DFT results

* vanadium(III) oxyfluoride [No. 31]: PBE+U ρ 4.17 g/cm^3 [measured: VOF (rutile, P42/mnm): density = 4.41 g/cm³ (X-ray density, X-ray cell)]
* BaEuSc₂O₅ [No. 123]: DFT (PBE) ρ 5.72 g/cm^3, decomposition energy ΔE_d (compound minus competing phases) 15 meV per atom, cohesive energy 6.25 eV per atom, total density of states (TDOS) at E_F 0.47 per eV per atom
* BaZn(CO3)2 [I-42d]: r2SCAN meta-GGA ρ 3.60 g/cm^3, cohesive energy 5.48 eV per atom
* Sr₂SiO₃(CO₃) [No. 4]: r2SCAN meta-GGA ρ 3.75 g/cm^3, decomposition energy ΔE_d (compound minus competing phases) 52 meV per atom, cohesive energy 6.11 eV per atom
* CuNbN2 [R-3m]: r2SCAN meta-GGA ρ 6.18 g/cm^3, cohesive energy 5.56 eV per atom
* GdMoC₂ [No. 62]: r2SCAN meta-GGA ρ 8.67 g/cm^3, decomposition energy ΔE_d (compound minus competing phases) 26 meV per atom, cohesive energy 6.52 eV per atom, total density of states (TDOS) at E_F 0.32 per eV per atom
* Ag₂SnTe₃ [No. 12]: r2SCAN+rVV10 ρ 7.58 g/cm^3, decomposition energy ΔE_d (compound minus competing phases) 24 meV per atom, cohesive energy 3.02 eV per atom, total density of states (TDOS) at E_F 0.54 per eV per atom
* Ti₈Ru₃Si₅ [No. 97]: r2SCAN meta-GGA ρ 5.79 g/cm^3, decomposition energy ΔE_d (compound minus competing phases) 114 meV per atom, cohesive energy 5.72 eV per atom, total density of states (TDOS) at E_F 0.67 per eV per atom
* Cr₃AlB₂ [No. 25], spin-unpolarized: r2SCAN meta-GGA ρ 5.77 g/cm^3, cohesive energy 4.61 eV per atom, total density of states (TDOS) at E_F 0.929 per eV per atom
* Hf₂Co₂In [No. 65]: r2SCAN meta-GGA ρ 11.24 g/cm^3, decomposition energy ΔE_d (compound minus competing phases) 69 meV per atom, cohesive energy 5.21 eV per atom, total density of states (TDOS) at E_F 0.48 per eV per atom
* Y₅Bi₃F [No. 193]: r2SCAN meta-GGA ρ 7.89 g/cm^3, cohesive energy 4.45 eV per atom, total density of states (TDOS) at E_F 0.476 per eV per atom
* RbRuO₃ [No. 221]: r2SCAN meta-GGA ρ 6.40 g/cm^3, decomposition energy ΔE_d (compound minus competing phases) 135 meV per atom, cohesive energy 4.37 eV per atom
* monoclinic wolframite scandium orthoniobate: r2SCAN meta-GGA ρ 4.80 g/cm^3, decomposition energy ΔE_d (compound minus competing phases) -54 meV per atom, cohesive energy 7.00 eV per atom
* Li₂Fe₃RuO₈ [No. 186]: r2SCAN+U ρ 4.76 g/cm^3, decomposition energy ΔE_d (compound minus competing phases) 25 meV per atom
* FeCoIr2 [P4mm]: r2SCAN meta-GGA ρ 16.14 g/cm^3, decomposition energy ΔE_d (compound minus competing phases) 57 meV per atom, cohesive energy 5.97 eV per atom, total density of states (TDOS) at E_F 0.71 per eV per atom
* CaCu(CO₃)₂ [No. 2]: r2SCAN meta-GGA ρ 3.43 g/cm^3, decomposition energy ΔE_d (compound minus competing phases) 2 meV per atom, cohesive energy 5.62 eV per atom